Simulation summary

Within r2SCAN meta-GGA, Ba7Zn6Hf4O21 in #216 is found to have a formation energy of -2.8 eV per atom.
Within r2SCAN meta-GGA, Cs4AuCl3 in #229 is found to have a formation energy of -1.8 eV per atom.
GaZr2TaO8 in P-1 was studied in r2SCAN meta-GGA, where its formation energy equals -3.1 eV per atom.
Within r2SCAN+rVV10, Ag2NOF7 in #1 is found to have a formation energy of -1.0 eV per atom.
SrPbZnWO6 in #82 was studied in GGA-PBEsol, where its formation energy equals -2.1 eV per atom.
Li2BaTe2 in #62 was studied in r2SCAN meta-GGA, where its formation energy equals -1.5 eV per atom.
Cs2Mg2(SO4)3 in #198 was studied in HSE06 hybrid DFT, where its formation energy equals -2.0 eV per atom.
PF3 in #220 was studied in HSE06+D3, where its formation energy equals -2.4 eV per atom.
Within r2SCAN+rVV10, ordered Hf0.5Zr0.5Cl4 in #3 is found to have a formation energy of -2.2 eV per atom.
Within r2SCAN+rVV10, NaIn3Cl4 in #160 is found to have a formation energy of -1.2 eV per atom.
Within r2SCAN meta-GGA, Sn4Bi in #166 is found to have a formation energy of 0.1 eV per atom.
ZnTi4N5 in #87 was studied in r2SCAN meta-GGA, where its formation energy equals -1.6 eV per atom.
IrSbAs in #14 was studied in r2SCAN+rVV10, where its formation energy equals -0.4 eV per atom.
Mn5Ni in #38 was studied in r2SCAN meta-GGA, where its formation energy equals -0.1 eV per atom.
Cs2PbSi in #88 was studied in r2SCAN meta-GGA, where its formation energy equals -0.3 eV per atom.
TiNb4BeZn2 in #140 was studied in GGA-PBEsol, where its formation energy equals -0.1 eV per atom.
W5TeO18 in P-3 was studied in r2SCAN+U, where its formation energy equals -2.0 eV per atom.
Within r2SCAN meta-GGA, Cs2Hg15Cd2 in #166 is found to have a formation energy of -0.1 eV per atom.
Li2VO2F in #164 was studied in r2SCAN+U, where its formation energy equals -2.7 eV per atom.
Within r2SCAN meta-GGA, RbSbSiO5 in #33 is found to have a formation energy of -2.3 eV per atom.
Within r2SCANh, Nb8SiO22 in #5 is found to have a formation energy of -2.9 eV per atom.
Within PBE0, AcZrNbO6 in P-31c is found to have a formation energy of -3.4 eV per atom.
Ni2GeSb in P-6m2 was studied in GGA-PBEsol, where its formation energy equals -0.3 eV per atom.
Ti3Ru3AsP2 in P-62c was studied in r2SCAN+rVV10, where its formation energy equals -1.0 eV per atom.
BiAuS2 in #15 was studied in r2SCAN meta-GGA, where its formation energy equals -0.2 eV per atom.
Na3Li2SrNbNiAs4 in #1 was studied in r2SCAN+rVV10, where its formation energy equals -0.7 eV per atom.
ScRu4B4 in #142 was studied in r2SCAN meta-GGA, where its formation energy equals -0.5 eV per atom.
Mg13Se7S6 in R-3 was studied in GGA-PBEsol, where its formation energy equals -1.4 eV per atom.
AgCuAl2Te4 in #82 was studied in r2SCAN+rVV10, where its formation energy equals -0.4 eV per atom.
Experimentally, VO (face-centred cubic, Fm-3m) has a formation enthalpy of -431.8 kJ/mol, or -2.238 eV/atom (298 K). Within r2SCAN meta-GGA, VO in #59 is found to have a formation energy of -2.2 eV per atom.
YPtSi3 in #107 was studied in r2SCAN meta-GGA, where its formation energy equals -0.8 eV per atom.